Calculated properties

Within DFT-HSE06, a neutral vacancy on the phosphorus sublattice (V_P) (site 2 of 7) in B3Ga4P7 (Cm, #8) (42-atom cell) is found to have a calculated widest gap near the Fermi level of 0.249 eV, a calculated gap between filled and empty levels of 0.148 eV, a net spin moment of the cell of 1 μB and a largest spin moment on one atom of 0.255 μB.

CoGa6Ni2Ru3 (I4mm, #107) was studied in TM (remark: doubtful: it includes the strain energy of another functional's geometry), where its energy of mixing from Co2NiGa3 and Ru2NiGa3 in the P4/mmm structure equals -0.276 meV/atom.

Within PET-MAD-S 1.6 (machine-learned potential), LaPtGe2 (Cmcm) is found to have a volume of 21.2 Å³/atom.

A neutral native rubidium interstitial (Rb_i) in BrClRbTl (P4/mmm, #123) (32-atom cell) was studied in DFT-r2SCAN, where its net spin moment of the cell equals 1 μB and its largest spin moment on one atom equals 0.105 μB.

Within r²SCAN+rVV10, a 2D sheet of AlInS3 (Cmc21, #36) (1 layer) is found to have an energy of formation of -1.05 eV/atom.

Ni2PtZr2 (P4/mbm, #127) was studied in DFT-PBEsol, where its density of states within about 0.2 eV of the Fermi level equals 0.694 states/eV per atom, its shear modulus (Hill average) equals 65.39 GPa, its Young's modulus (Hill average) equals 175.3 GPa, its elastic constant C11 equals 271.9 GPa, its elastic constant C12 equals 143.5 GPa and its elastic constant C13 equals 153.8 GPa.

Within DFT-HSE06, a neutral rhodium-on-yttrium antisite defect (Rh_Y) in Rh3SiY2 (P63/mmc, #194) (36-atom cell, from the pure elements) (remark: doubtful: it includes the strain energy of another functional's geometry) is found to have a defect formation energy of 1.66 eV.

As substituting for Ni (site 2 of 3) in Ba6Ni5O15 (R32) (1 in 5) was studied in SCAN+rVV10 (remark: doubtful: it includes the strain energy of another functional's geometry), where its substitution energy equals -1.74 eV.

Within DFT-r2SCAN, Ga4HfTiZr4 (P4/m, #83) is found to have an energy of formation of -0.61 eV/atom.

TlIO4 (thallium periodate) (I41/a, #88) was studied in DFT-r2SCAN, where its calculated widest gap near the Fermi level equals 2.358 eV and its calculated gap between filled and empty levels equals 2.358 eV.

Within DFT-PBEsol, a Pt2Te(0001) slab (P63/mmc, #194) (13.0 Å film) is found to have a work function of 5.06 eV.

Within DFT-PBEsol, tin replacing cobalt (Sn_Co) in L21 AlCo2Mn (1 in 16) is found to have a lattice constant a of 5.692 Å, a mean distance from the doped site to its 8 nearest neighbours of 2.593 Å and a change in volume per atom of 3.619 %.

Within DFT-PBEsol, a (10-11) slab of Pt (platinum) (P63/mmc, #194) (8.6 Å film) is found to have a surface energy of 1.86 J/m2. In experiments on Pt (Fm-3m), the mean surface energy is 2.28 J/m² (at the melting point).

an AgBaZn2(11-20) slab (R3m, #160) (9.0 Å film) was studied in DFT-PBEsol, where its density of states within about 0.2 eV of the Fermi level equals 0.754 states/eV per atom.

Within DFT-PBEsol, a CuGe2Mg2Ni(010) slab (Ibam, #72) (18.5 Å film) is found to have a surface energy of 0.92 J/m2.

ordered Al0.75In0.25N (Pm-3m, #221) was studied in DFT-PBEsol, where its calculated band gap equals 1.94 eV.

Ga3InP3Sb (P3m1, #156) was studied in PET-OMat-S (machine-learned potential), where its shear modulus (Hill average) equals 30.56 GPa, its Young's modulus (Hill average) equals 78.05 GPa, its elastic constant C11 equals 103.8 GPa, its elastic constant C12 equals 39.86 GPa, its elastic constant C13 equals 26.16 GPa and its elastic constant C33 equals 134.3 GPa.

Within SevenNet-0 (machine-learned potential), a neutral Ta-on-W antisite in TaWMo3N5 (P3m1) (40-atom cell, from the pure elements) is found to have a defect formation energy of -1.45 eV.

Within r²SCAN+D3(BJ), the (101) surface of CaSc4Zn5 (P4/mmm) (13.2 Å film) is found to have a surface energy of 1.73 J/m2.

Manganese replacing chromium (Mn_Cr) in Cr4Cu3O12Y (Im-3, #204) (1 in 8) was studied in DFT-PBEsol, where its density of states within about 0.4 eV of the Fermi level equals 0.401 states/eV per atom, its spin polarisation near the Fermi level equals 63.27 %, its net spin moment of the cell equals 13.03 μB and its largest spin moment on one atom equals 2.410 μB.

Within DFT-PBEsol, neutral hydrogen at an interstitial site (H_i) in Sn2Zn (Fm-3m, #225) (24-atom cell) (remark: doubtful) is found to have a density of states within about 0.4 eV of the Fermi level of 0.391 states/eV per atom.

Within TM, Al8Ir2V (Immm, #71) is found to have a density of states within about 0.4 eV of the Fermi level of 0.203 states/eV per atom.

I substituting for Cl (3-fold site) in Na2Mn3Cl8 (R-3m) (1 in 16) was studied in mBJ, where its net spin moment of the cell equals 30 μB and its largest spin moment on one atom equals 4.480 μB.

SnSiGeSe6 (C2) was studied in DFT-HSE06, where its calculated band gap equals 2.18 eV.

Within SevenNet-0 (machine-learned potential), niobium replacing vanadium (Nb_V) in Ba2S4V (P21/m, #11) (1 in 4) is found to have a substitution energy of -0.16 eV.

Within r²SCAN+rVV10, a Co2Ni4Pd(11-20) slab (R-3m, #166) (5.0 Å film) is found to have a work function of 4.45 eV.

Within DFT-PBEsol, phosphorus replacing tellurium (P_Te) (next to 1 Cd and 3 Zn) in Cd3HgTe6Zn2 (Pm, #6) (1 in 12) is found to have a calculated widest gap near the Fermi level of 0.500 eV and a calculated gap between filled and empty levels of 0.000 eV.

an ordered Cd0.25Hg0.75Te(11-20) slab (R3m, #160) (9.2 Å film) was studied in HISS (remark: doubtful: the cells may differ in a second way, such as a distortion that only some of them made, so their differences needn't come from the stated change), where its ionization energy equals 5.67 eV.

KTmS2 (R-3m) was studied in DFT-r2SCAN, where its net moment equals 0.50 μB/atom.

The (010) surface of CaPdCd (Pnma) (8.6 Å film) was studied in DFT-r2SCAN (remark: doubtful), where its density of states within about 0.2 eV of the Fermi level equals 0.442 states/eV per atom.

As substituting for Mg in MgO2 (Pa-3) (1 in 16) was studied in DFT-HSE06 (remark: doubtful: the cell's symmetry or starting geometry may have kept it from a lower structure), where its largest spin moment on one atom equals 0.067 μB.

BGa3N2P2 (P3m1, #156) was studied in PET-OMat-S (machine-learned potential), where its volume equals 13.9 Å³/atom.